Simulation summary

Q: What does r²SCAN+rVV10 shifted to the HSE06 gap give for Ca6Se5S (#12)?
A: The photon energy at which the direct absorption coefficient reaches 1 μm⁻¹ is 3.92 eV, the computed energy difference ΔE (absorption onset minus band gap) is 0.92 eV, the photon energy at which the direct absorption coefficient reaches 10 μm⁻¹ is 4.07 eV, the direct contribution to the absorption coefficient at 589 nm is 0.00 per μm and the photovoltaic efficiency limit of a 0.5 μm film from direct optical transitions is 0.1 %.

Q: What does r2SCAN give for the W-Mo-Mn compound WMoMn4 (#216)?
A: The Im ε_inter at ħω = 0.5 eV is 80, the Im ε_inter at ħω = 0.75 eV is 51, the Im ε_inter at ħω = 1 eV is 44, the Im ε_inter at ħω = 1.25 eV is 43, the Im ε_inter at ħω = 1.5 eV is 40 and the Im ε_inter at ħω = 2 eV is 31.

Q: What does r2SCAN give for LaAuAl4Si2 (R-3m)?
A: The La 5d partial density of states at the Fermi level per eV per La atom is 0.56, the La 4f partial density of states at the Fermi level per eV per La atom is 0.062, the Au 5d partial density of states at the Fermi level per eV per Au atom is 0.028, the Al 3p partial density of states at the Fermi level per eV per Al atom is 0.13 and the Si 3p partial density of states at the Fermi level per eV per Si atom is 0.15.

Q: What does HSE06 give for the potassium thallium lanthanum sulfide K4TlLa3S8 (#166)?
A: The computed band-gap energy is 1.23 eV.

Task: estimate the r²SCAN+U+rVV10 result for Mn(AsF6)2 (#2).
Answer: electron effective mass m* along a direction tilted 11° from the reciprocal axis b* 0.78 m₀, conduction-band effective mass at 3° from the a axis 0.87 m₀ and electron effective mass m_e* at 7° from the (001) normal 0.97 m₀

Q: What does r2SCAN give for Ta4VW5 (P4/mmm)?
A: The resistivity–mean free path product along the worst axis is 9.07 ×10⁻¹⁶ Ω m².

Task: estimate the r²SCAN+rVV10 result for RbYCuSe3 (P21/m).
Answer: L* 42, CIELAB a* (+ red, − green) 8, color parameter b* -11 and chroma in the CIE L*a*b* colour space 14

Task: estimate the r²SCAN shifted to the HSE06 gap result for AgHfO(AsO4) (C2/c).
Answer: photon energy at which the direct absorption coefficient reaches 1 μm⁻¹ 4.39 eV, computed energy difference ΔE (absorption onset minus band gap) 0.68 eV, photon energy at which the direct absorption coefficient reaches 10 μm⁻¹ 5.52 eV, direct contribution to the absorption coefficient at 589 nm 0.00 per μm and photovoltaic efficiency limit of a 0.5 μm film from direct optical transitions 0.0 %

Task: estimate the r2SCAN result for VMnRuGa (P4mm).
Answer: average Bader charge of V 0.90 e, average Bader charge of Mn 0.05 e, average Bader charge of Ru -0.96 e and average Bader charge of Ga 0.02 e

Q: What does r2SCAN give for the V-Co-Pd compound V2CoPd (#123)?
A: The V 3d partial density of states at the Fermi level per eV per V atom is 1.15, the Co 3d partial density of states at the Fermi level per eV per Co atom is 0.45 and the Pd 4d partial density of states at the Fermi level per eV per Pd atom is 0.23.

Task: estimate the r2SCAN result for Mg2NbIr (F-43m).
Answer: average Bader charge of Mg 1.54 e, average Bader charge of Nb 0.56 e and average Bader charge of Ir -3.63 e

Q: What does r2SCAN give for RaSi7P10 (#1)?
A: The electron band mass is 0.40 m₀.

Task: estimate the r2SCAN result for Ce8C3O4N (#166).
Answer: average Bader charge of Ce 1.67 e, average Bader charge of C -1.95 e, average Bader charge of O -1.43 e and average Bader charge of N -1.78 e

Task: estimate the r²SCAN+rVV10 result for C5H8BrIN2OS (P-1).
Answer: average Bader volume per C atom 7.7 Å3, average Bader volume per H atom 5.7 Å3, average Bader volume per O atom 18.5 Å3, average Bader volume per N atom 13.4 Å3, average Bader volume per S atom 29.3 Å3 and average Bader volume per I atom 42.5 Å3

Task: estimate the r²SCAN+U result for the strontium zinc cobalt oxide Sr3ZnCoO6 (#15).
Answer: compression modulus 126 GPa

Q: What does r2SCAN give for the Ta-Mo compound Ta2Mo (#123)?
A: The elastic modulus c11 is 352 GPa, the elastic modulus c12 is 158 GPa, the elastic modulus c13 is 168 GPa, the elastic modulus c33 is 322 GPa, the elastic modulus c44 is 52.1 GPa and the elastic modulus c66 is 51.9 GPa.

Q: What does r²SCAN+rVV10 give for the lithium thallium oxide LiTl3O2 (#12)?
A: The electron effective mass for density of states calculations is 1.1 m₀, the effective density of states in the conduction band at 300 K is 2.8e+19 cm^-3, the ΔE to next CB is 0.76 eV, the effective mass of holes is 1.3 m₀, the m*_DOS,h is 2.4 m₀ and the effective density of states at the valence band edge at 300 K is 9.4e+19 cm^-3.

Q: What does r²SCAN+U give for the lithium copper manganese oxide Li4Cu3MnO8 (#166)?
A: The Cu 3d partial density of states at the Fermi level per eV per Cu atom is 0.66, the Mn 3d partial density of states at the Fermi level per eV per Mn atom is 0.007 and the O 2p partial density of states at the Fermi level per eV per O atom is 0.26.

Task: estimate the r2SCAN result for MgAgAs-type ErPdSb.
Answer: occupation n_5p per Sb atom 3.7 and normalized first moment of the occupied Sb 5p projected density of states about the VBM -3.36 eV

Q: What does r2SCAN give for the Ca-Co-Ga compound CaCoGa4 (#51)?
A: The Fermi-level density of states is 0.26 per eV per atom.

Task: estimate the r2SCAN result for the lanthanum gallium telluride LaGaTe2 (#11).
Answer: r2SCAN gap without SOC 1.28 eV

Q: What does r2SCAN give for the Sc-Mg-Ag-Au compound Sc2Mg3AgAu2 (#115)?
A: The elastic modulus c11 is 150 GPa, the elastic modulus c12 is 30.4 GPa, the elastic modulus c13 is 68.9 GPa, the elastic modulus c33 is 105 GPa, the elastic modulus c44 is 58.3 GPa and the elastic modulus c66 is 18.3 GPa.

Task: estimate the r²SCAN+rVV10 result for Rb2SiTeSe2 (#12).
Answer: average Bader volume per Rb atom 30.0 Å3, average Bader volume per Si atom 11.0 Å3, average Bader volume per Te atom 53.4 Å3 and average Bader volume per Se atom 42.7 Å3

Q: What does r2SCAN give for VNi12Ge3 (P4/mmm)?
A: The minimum Ni–Ni interatomic distance is 2.46 Å, the first-neighbor distance r(V–Ni) is 2.46 Å and the first-neighbor distance r(Ni–Ge) is 2.47 Å.